crystal & symmetry & method & result \\
\hline
Ba$_{2}$PdTiO$_{6}$(110) slab & Fm$\bar{3}$m & r2SCAN+rVV10 & surface energy 1.54 J m-2 \\
PbSn$_{3}$O$_{8}$ & P$\bar{4}$2$_{1}$m & r²SCAN & atomic volume 12.6 Å³/atom \\